DFT (PBEsol) predicts that Zr4Sn2CN (P-3m1) has a DOS within ~0.4 eV of E_F of 0.404 states/eV per atom. DFT (PBEsol) predicts that a (010) film of Ta-Al compound Ta3Al (about 10 Å thick (on the ordered crystal's own axes), with In for the outermost Al) has an E_vac − E_F of 4.69 eV. HSEsol gives In substituting for Ge (9-fold site) in NiCo2Ge2 (Pmma) (1 in 12) a DOS within ~0.4 eV of E_F of 0.333 states/eV per atom. DFT-LDA gives a neutral H interstitial in Hf2TiSnS8 (P3m1) (36-atom cell, from the pure elements) (remark: doubtful: it includes the strain energy of another functional's geometry) a defect formation energy of 0.41 eV. BEEF-vdW gives a Mg-for-Ag substitution in Ag-Zn-Ga compound AgZn7Ga4 (P-3m1) (1 in 4) a DOS within ~0.4 eV of E_F of 0.275 states/eV per atom. optPBE-vdW predicts that a Ga-for-Pt substitution in Pt-Al compound Pt3Al (Pm-3m) (1 in 24) has a DOS within ~0.4 eV of E_F of 0.488 states/eV per atom. MACE-MPA-0 (machine-learned potential) gives a Cu-for-Cr substitution in W-Cr-Mn compound WCrMn4 (F-43m) (1 in 4) a ΔE_sub of 0.84 eV. r²SCAN+D3(BJ)-ATM gives MgTi3C (magnesium titanium carbide) (Pm-3m) a DOS within ~0.4 eV of E_F of 0.571 states/eV per atom. r2SCAN meta-GGA predicts that Fe6GaSi (iron gallium silicide) (P4/mmm) has a net magnetization of 1.68 μB/atom. r2SCAN meta-GGA gives a neutral Cu vacancy in MgCuIn4 (I4/mcm) (24-atom cell) an average outward relaxation of the first-neighbor shell around the defect of -0.037 angstrom and a largest displacement magnitude among host-lattice atoms of 0.052 angstrom. PBEsol+D3(BJ) predicts that a (010)-oriented surface of NaAlSe2 (sodium aluminum selenide) (C2/c) (13.2 Å film) (remark: doubtful: it includes the strain energy of another functional's geometry) has a surface energy γ of 0.34 J/m². r2SCAN meta-GGA predicts that a (110)-oriented surface of Y-Pt-Zn compound Y5PtZn4 (P4/mmm) (7.5 Å film) has a DOS within ~0.2 eV of E_F of 0.887 states/eV per atom. DFT (PBEsol) predicts that the Pt-Cu compound Pt5Cu3 (R-3m) has a DOS within ~0.4 eV of E_F of 0.763 states/eV per atom. SCAN+rVV10 gives the (010) surface of MgCdS2 (Pmmn) (10.6 Å film) an ionisation energy of 5.64 eV. r2SCAN meta-GGA gives the Co-Ir-Cu-Al compound Co2IrCu3Al3 (Fmm2) a mass density of 8.846 g cm⁻³, a mean nearest-neighbour (NN) spacing of 2.440 angstrom, an a of 4.090 angstrom, a b of 12.28 angstrom, a cell parameter along the c axis of 8.699 angstrom and an average bond length from Co to its 8 closest atoms of 2.483 angstrom. r²SCAN+D3(BJ) gives TiIn7As5Sb3 (Cm) (middle pair) a cell spin magnetic moment of 1.926 Bohr magnetons and a maximum local spin moment of 0.885 Bohr magnetons. HSE06 hybrid DFT predicts that In3P2As (C2) has a cell volume per atom of 26.6 Å^3/atom. DFT (PBEsol) predicts that a neutral native Ge interstitial in BaGeOsO6 (P312) (27-atom cell) has a DOS within ~0.4 eV of E_F of 0.495 states/eV per atom. HISS gives VTi3C3N(11-20) (R3m) (4.5 Å film) an E_vac − E_F of 4.05 eV. sX-LDA predicts that IrPTe(010) (Pmn2_1) (19.6 Å film) (remark: doubtful: it includes the strain energy of another functional's geometry) has a surface energy γ of 1.44 J/m². optB88-vdW predicts that L12 Pt3In has a DOS within ~0.4 eV of E_F of 0.702 states/eV per atom. r²SCAN+rVV10 gives Zr2Zn3 (Fdd2) a DOS within ~0.2 eV of E_F of 0.865 states/eV per atom. r2SCAN meta-GGA predicts that the (100) surface of SrMg2AuGa (I4mm) (8.9 Å film) has a mean nearest-neighbour (NN) spacing of 2.777 angstrom, a slab thickness between the outermost nuclei of 6.626 angstrom and a minimum distance between any two atoms of 2.530 angstrom. DFT-LDA gives the (001) surface of InSn3Bi (P21/m) (8.7 Å film) a DOS within ~0.2 eV of E_F of 0.547 states/eV per atom. r2SCAN meta-GGA gives an As-for-Si substitution in CaCo2SiGe (I4mm) (1 in 5) a ΔE_sub of -0.18 eV. DFT (PBEsol) predicts that the (010) surface of CuAlSTe (Cc) (4.0 Å film) has a surface energy γ of 0.38 J/m². r2SCAN meta-GGA predicts that a (10-10)-oriented surface of MgYNi2Si2 (magnesium yttrium nickel silicide) (P-3m1) (17.4 Å film) has a DOS within ~0.2 eV of E_F of 0.529 states/eV per atom. DFT-LDA gives Sb substituting for Fe in cubic BaFeO3 (Pm-3m) (1 in 7) (remark: doubtful: it includes the strain energy of another functional's geometry) a ΔE_sub of 0.11 eV. HISS predicts that a neutral native Na interstitial in NaBa2Ni3O6 (sodium barium nickel oxide) (Fmmm) (24-atom cell) has a calculated maximum gap around the Fermi energy of 2.060 eV, a calculated HOMO-LUMO gap of 1.560 eV, a cell spin magnetic moment of 1 Bohr magnetons and a maximum local spin moment of 0.531 Bohr magnetons. BEEF-vdW gives KBS2(11-20) (R-3c) (7.8 Å film) an electron affinity χ of 1.72 eV. HSE06 hybrid DFT predicts that a neutral O vacancy in CsTiO6I (P312) (27-atom cell, from the pure elements) has a defect formation energy of 1.37 eV. optB88-vdW predicts that an Au-for-Rh substitution (4-fold site) in La2Rh3PtP4 (lanthanum rhodium platinum phosphide) (C222) (1 in 9) has a DOS within ~0.4 eV of E_F of 0.428 states/eV per atom.